Simulation summary

NiTa₂Ge₂ (space group C2/m) | GGA-PBEsol | formation energy: -0.38 eV per atom
Sr₂GaSiAs (space group P2₁/m) | PET-OMat-S (machine-learned potential) | volume per atom: 29.6 Å³ per atom
Ti₄WCu₃ (space group P4/mmm), -1.5% biaxial strain in the (100) plane | r²SCAN | unit cell dimension c: 11.96 Å | ρ: 7.987 g/cm3 | mean NN distance: 2.668 Å | shortest center-to-vertex distance in the Cu coordination polyhedron: 2.652 Å | longest Cu–neighbour distance in the first coordination sphere: 3.190 Å | εzz (z normal to the (100) plane): 1.850 %
Zr₃TaC₂ (space group C2/m) | MACE-MPA-0 (machine-learned potential) | B0: 118 GPa
UNi₂Al₃ (space group P6/mmm) | rMS-RPBEl (remark: not the ground state) | formation energy: -0.35 eV per atom
Sn₄PtS₁₀ (space group C2/m) | rev-vdW-DF2 | hole conductivity effective mass (directional harmonic mean): 0.698 m0
Ru₂Ir₃Co (space group Amm2), +2% uniaxial strain along [100] | GGA-PBEsol | electronic DOS in a window of about ±0.2 eV centered on the Fermi energy: 1.135 states/eV per atom | spin polarization near EF: 4.01 % | largest on-site spin moment: 0.915 Bohr magnetons | strain energy: 8.700 meV per atom | uniaxial normal stress (compression negative): 10.32 GPa
ordered Al₀.₂₅Ga₀.₇₅Te₀.₂₅Se₀.₂₅S₀.₅ (space group P1), P1 order with 0% unlike pairs | BEEF-vdW (remark: doubtful: it includes the strain energy of another functional's geometry) | energy per atom referenced to the Cm atomic arrangement: 29.04 meV per atom
Mg2PbSnSe4 (space group P2/m) | r²SCAN (remark: doubtful) | electron effective mass m*: 0.36 m0
Au5Li (space group P-62m) | r²SCAN | formation energy: -0.22 eV per atom
antiperovskite Sc₃InN (space group Pm3̄m), -1.2% biaxial strain in the (111) plane | PET-OMAD-S (machine-learned potential) | strain energy: 3.830 meV per atom | average in-plane normal stress (+ tensile, − compressive): -3.050 GPa
Co₃Pd (space group P6̄m2) | r²SCAN | electronic DOS in a window of about ±0.2 eV centered on the Fermi energy: 0.787 states/eV per atom | avg. Fermi velocity vF: 3.547 10⁵ m/s | spin polarization near EF: -66.42 % | largest on-site spin moment: 1.993 Bohr magnetons
Al₇PAs₂Sb₄ (space group R3m), at 2 GPa | GGA-PBEsol | electron effective mass m*: 0.16 m0
MnPt₂Al (space group Cmmm) | HSE06 (remark: not the ground state) | formation energy: -0.98 eV per atom
CH₃SiNO (space group Pnma), on the lattice of CH3GeNO | rVV10 (remark: doubtful) | hole conductivity effective mass (directional harmonic mean): 3.113 m0
La₃Ru₂Sn₃ (space group C2/m) | GGA-PBEsol | B0: 74 GPa
FeCoPt (space group Pnma), on the lattice of FeCoNi | GGA-PBEsol | B0: 398 GPa
LaBiO₃ (space group C2/m) | GGA-PBEsol | formation energy: -2.34 eV per atom
HfZrCoSi2 (space group I-4m2) | LDA | electronic DOS in a window of about ±0.2 eV centered on the Fermi energy: 0.967 states/eV per atom | spin polarization near EF: 18.60 % | Hill-averaged shear modulus GH: 33.71 GPa | Young's modulus (Voigt–Reuss–Hill average): 94.44 GPa | elastic tensor component C11: 206.7 GPa | elastic tensor component C12: 133.9 GPa
Sc3SnC2 (space group P63/mmc) | GGA-PBEsol | elastic tensor component C33: 184.2 GPa | elastic tensor component C44: 56.95 GPa | Poisson's ratio νH in the Hill approximation: 0.316 | longitudinal wave speed cL in a polycrystal: 5.767 km s⁻¹ | vt (polycrystal): 2.992 km s⁻¹ | Debye temperature from elastic wave velocities: 394.3 K
Ba₂CuInO₃S (space group P4/nmm), +4.5% shear strain between [110] and [001] | MN15 (remark: doubtful: the cells may differ in a second way, such as a distortion that only some of them made, so their differences needn't come from the stated change) | computed direct gap Eg,dir: 3.365 eV
epsilon-Ti2N (space group P42/mnm) | rVV10 | electronic DOS in a window of about ±0.2 eV centered on the Fermi energy: 0.498 states/eV per atom
MnCrB₄ (space group P6/mmm) | MS-PBEl | electronic DOS in a window of about ±0.4 eV centered on the Fermi energy: 0.391 states/eV per atom | spin polarization near EF: 19.11 % | largest on-site spin moment: 2.207 Bohr magnetons
TiPd₃ (space group Pmmn), -1.5% biaxial strain in the (001) plane | GGA-PBEsol | computed Eg: 0.00 eV